{"compound": "Ruddlesden–Popper Ba3Zr2O7", "system": "phosphorus dopant on an oxygen site (site 3 of 3), 1 out of 14", "method": "vdW-DF2", "remark": "doubtful", "M_tot per cell [Bohr magnetons]": 0.333, "largest on-site spin moment [Bohr magnetons]": 0.224}
{"compound": "BiSb3Te4Se2", "system": "neutral antisite antimony on the selenium sublattice (site 2 of 2) in a sheet, simulation box of 20 atoms", "method": "HSEsol", "remark": "doubtful", "M_tot per cell [Bohr magnetons]": 0.000, "largest on-site spin moment [Bohr magnetons]": 0.000}
{"compound": "Al5P4As", "space_group": "R3m, no. 160", "system": "germanium dopant on an aluminum site (site 2 of 5), dopant: Ge, 6.67%", "method": "PBEsol", "remark": "doubtful", "M_tot per cell [Bohr magnetons]": 0.062, "largest on-site spin moment [Bohr magnetons]": 0.009}
{"compound": "Ga4Se3S", "space_group": "P3m1", "system": "Zn substituting for Ga (site 3 of 4), 1 in 16", "method": "LDA", "remark": "doubtful", "M_tot per cell [Bohr magnetons]": 0.000, "largest on-site spin moment [Bohr magnetons]": 0.000}
{"compound": "GaB4N5", "space_group": "R3m", "system": "C substituting for N (site 1 of 5), 6.67% C", "method": "r2SCAN", "remark": "doubtful", "M_tot per cell [Bohr magnetons]": 0.120, "largest on-site spin moment [Bohr magnetons]": 0.033}
{"compound": "GeSiN2O", "space_group": "P21, no. 4", "system": "sulfur dopant on a nitrogen site (next to 1 Ge and 2 Si), dopant: S, 8.33%", "method": "PBE", "M_tot per cell [Bohr magnetons]": 1, "largest on-site spin moment [Bohr magnetons]": 0.678}
{"compound": "Bi4Se3Te3", "space_group": "Cm, no. 8", "system": "silicon dopant on a bismuth site (site 3 of 4), 1 out of 12", "method": "LDA", "remark": "doubtful: the moment doesn't fit the electron count, so bands are partly filled on this k-mesh", "M_tot per cell [Bohr magnetons]": 0.773, "largest on-site spin moment [Bohr magnetons]": 0.232}
{"compound": "KLaTi2O6", "space_group": "P4/mmm", "system": "neutral K vacancy, 40-atom cell", "method": "LDA", "remark": "doubtful", "M_tot per cell [Bohr magnetons]": 0.199, "largest on-site spin moment [Bohr magnetons]": 0.017}
{"compound": "Hf3Si3N8", "space_group": "R3", "system": "neutral Hf vacancy, 28-atom cell", "method": "PBEsol", "M_tot per cell [Bohr magnetons]": 1.913, "largest on-site spin moment [Bohr magnetons]": 0.386}
{"compound": "YNiO3 (yttrium nickel oxide)", "space_group": "Pnma, no. 62", "system": "neutral oxygen vacancy (4-fold site), simulation box of 40 atoms", "method": "PBE", "remark": "doubtful", "M_tot per cell [Bohr magnetons]": 8}
{"compound": "MnAlO3 (manganese aluminum oxide)", "space_group": "P-1, no. 2", "system": "neutral aluminum vacancy, simulation box of 30 atoms", "method": "r2SCAN", "M_tot per cell [Bohr magnetons]": 1, "largest on-site spin moment [Bohr magnetons]": 3.167}
{"compound": "PbFCl-type YOCl", "system": "neutral chlorine vacancy, simulation box of 24 atoms", "method": "PBE", "remark": "doubtful", "M_tot per cell [Bohr magnetons]": 1}
{"compound": "Ga6P5As", "space_group": "Cm, no. 8", "system": "neutral gallium vacancy (site 3 of 6), simulation box of 36 atoms", "method": "PBE", "remark": "doubtful: the moment doesn't fit the electron count, so bands are partly filled on this k-mesh", "M_tot per cell [Bohr magnetons]": 0.532, "largest on-site spin moment [Bohr magnetons]": 0.056}
{"compound": "MgCdZnTe3 (magnesium cadmium zinc telluride)", "space_group": "P3m1, no. 156", "system": "antimony dopant on a tellurium site (next to 4 Cd), 1 out of 18", "method": "optB88-vdW", "remark": "doubtful: the moment doesn't fit the electron count, so bands are partly filled on this k-mesh", "M_tot per cell [Bohr magnetons]": 0.555, "largest on-site spin moment [Bohr magnetons]": 0.192}
{"compound": "In2Al2P3As", "space_group": "P1, no. 1", "system": "neutral arsenic vacancy, 32-atom supercell, +0.5% in-plane biaxial strain, (001)-oriented in the ordered crystal's frame", "method": "PBE", "M_tot per cell [Bohr magnetons]": 0.997, "largest on-site spin moment [Bohr magnetons]": 0.152}
{"compound": "Li6O2ClBr", "space_group": "P4/mmm", "system": "neutral Li vacancy (10-fold site), 30-atom cell", "method": "PBE", "M_tot per cell [Bohr magnetons]": 0.977, "largest on-site spin moment [Bohr magnetons]": 0.260}
{"compound": "alpha-cristobalite SiO2", "space_group": "P41212", "system": "neutral Si vacancy, 24-atom cell", "method": "PBE+D3(BJ)", "M_tot per cell [Bohr magnetons]": 4, "largest on-site spin moment [Bohr magnetons]": 0.565}
{"compound": "WMoSe4", "space_group": "P-6m2", "system": "Bi substituting for Se (next to 3 W), 1 in 16", "method": "PBE+D3(BJ)", "remark": "doubtful: the moment doesn't fit the electron count, so bands are partly filled on this k-mesh", "M_tot per cell [Bohr magnetons]": 0.707, "largest on-site spin moment [Bohr magnetons]": 0.068}
{"compound": "HfS2 (hafnium sulfide)", "system": "neutral hafnium vacancy in a sheet, simulation box of 36 atoms", "method": "HSE06", "remark": "doubtful", "M_tot per cell [Bohr magnetons]": 4}
{"compound": "wurtzite GaN", "space_group": "P63mc", "system": "neutral N vacancy, 36-atom cell", "method": "PBE", "remark": "doubtful", "M_tot per cell [Bohr magnetons]": 0.359, "largest on-site spin moment [Bohr magnetons]": 0.024}
{"compound": "SbSeI", "space_group": "Pnma, no. 62", "system": "tellurium dopant on an iodine site, 1 out of 8", "method": "LDA", "remark": "doubtful", "M_tot per cell [Bohr magnetons]": 0.470, "largest on-site spin moment [Bohr magnetons]": 0.108}
{"compound": "HfTi3O8 (hafnium titanium oxide)", "space_group": "P2/m, no. 10", "system": "nitrogen dopant on an oxygen site (site 1 of 4), dopant: N, 12.5%", "method": "MS2", "M_tot per cell [Bohr magnetons]": 1, "largest on-site spin moment [Bohr magnetons]": 0.526}
{"compound": "pyrargyrite Ag3SbS3", "system": "tin dopant on an antimony site, 1 out of 6", "method": "PBE", "remark": "doubtful", "M_tot per cell [Bohr magnetons]": 0.413, "largest on-site spin moment [Bohr magnetons]": 0.041}
{"compound": "willemite-II Si3N4", "space_group": "I-43d", "system": "neutral N interstitial, 28-atom cell", "method": "PBEsol", "M_tot per cell [Bohr magnetons]": 1, "largest on-site spin moment [Bohr magnetons]": 0.322}